Calculated properties

- Si0.5Ge0.5(100)-(2×1), with one H on each dimer atom, then modified (added HF: 2.4 per nm²), recoil ejection of SiH2 from the surface, kick along the outward normal to the group SiH2 as a whole, which has 2 Si-Ge bonds to the surface and whose Si lies 2.95 Å below the highest atom, 1.22 nm² cell at 0 K, one trajectory after a recoil of 5.216 eV: r²SCAN molecular dynamics greatest force pulling the SiH2 back 3.38 eV/Å, rise of the SiH2 at the greatest force 0.93 Å, angle of its flight from the normal (as the SiH2 comes clear) 21 degrees, kinetic energy of its lateral motion (as the SiH2 comes clear) 0.03 eV, kinetic energy of its rotation and vibration (as the SiH2 comes clear) 0.01 eV, kinetic energy of the slab (as the SiH2 comes clear) 0.30 eV